Computed values

monoclinic Sc4SeS5 (C2/m, no. 12) by DFT-r2SCAN -> electron DOS mass mde 1.3 m_0, electron effective density of states (Nc) at 300 K 3.8e+19 cm⁻³, splitting between the lowest and second-lowest conduction bands 1.48 eV, hole mass 0.94 m_0, effective hole mass for density of states calculations 1.6 m_0, valence-band effective DOS at 300 K 5e+19 cm⁻³